compound; symmetry; case; theory; remark; result
HfO2; Pca2_1; interstitial K diffusion, path: the lowest for long-range travel along one line, charge +1; DFT-r2SCAN; "a rival form or path lies close; not checked against measurements"; "E_m(ΔV/V_0 = -1.5%, hydrostatic strain) 1.712 eV; E_m(ΔV/V_0 = +1.5%, hydrostatic strain) 1.617 eV; E_m at -2% biaxial (001) in-plane strain 1.549 eV; E_m at +2% biaxial (001) in-plane strain 1.840 eV; hopping barrier at ε = -1% under uniaxial stress σ ∥ [100] 1.616 eV; hopping barrier at ε = +1% under uniaxial stress σ ∥ [100] 1.715 eV"
hydrogen interstitial (H_i) in a-In-Ga-Zn-O with In:Ga:Zn = 4:1:1; -; 174-atom cell, configuration 1, Fermi energy at the conduction band edge, ½H2 reference; DFT-HSE06; "a learned potential made the glass; the activation energy is too high, to judge by measurements"; E_f + E_m (lowest formation energy, long-range migration barrier), q = +1 0.03 eV
layer of NO adsorbed on the silicon-terminated (210) face of HfSi (indexed with b < c < a); -; lateral cell area: 1.07 nm²; optB88-vdW//rev-vdW-DF2; "not checked against measurements; at best metastable in rev-vdW-DF2"; E_ads per adsorbate at 7.5 nm⁻² (average, negative = bound) -2.69 eV
amorphous Ga-Zn oxide (Ga:Zn = 5:1); -; "Zn atom (bonded to 4 O; 3.14 Å from the defect) at an O vacancy holding two H (charge +2; as one H on metal and a hydroxyl; the missing O was bonded to 3 Ga; nearest metals Ga at 1.8 Å, Ga at 1.9 Å, Ga at 2.2 Å, Ga at 3.4 Å and Ga at 3.7 Å)"; HSE06 on r2SCAN geometries; "such values missed their lab check; a learned potential made the glass"; ⁶⁷Zn quadrupolar coupling constant C_Q 22.5 MHz